* Cu in Fm-3m, substitutional-interstitial V-N pair (V on the Cu site), 108-site supercell, pair separation 1.76 Å, 4 common host neighbors, N coordinated by 5 Cu: DFT (r2SCAN) (remark: not checked against measurements) binding energy (positive if they attract) 1.420 eV